Computed values

Formula & Space group & expt. & Theory & Formation energy [eV atom⁻¹] \\
\hline
La3AsO6 & R-3 & - & r²SCAN+D3(BJ)-ATM & -2.96 \\
Ga1 W1 & #63 & - & r2SCAN meta-GGA & 0.26 \\
K2SF6 & Fm-3m & - & PET-MAD-S 1.6 (machine-learned potential) & -2.27 \\
Ca1 K2 S4 Sn1 & #10 & - & BEEF-vdW & -1.26 \\
Sr2CuAgP2 & P-6m2 & - & r²SCAN-L & -0.84 \\
Au2 Y2 Zn1 & #65 & - & PET-MAD-S 1.6 (machine-learned potential) & -0.73 \\
La1 Li1 Se2 & #166 & - & r2SCAN meta-GGA & -1.99 \\
Nb1 Ni1 & #123 & Nb1 Ni1 (phase not stated): formation enthalpy -45.2 kJ/mol & MS2 & -0.13 \\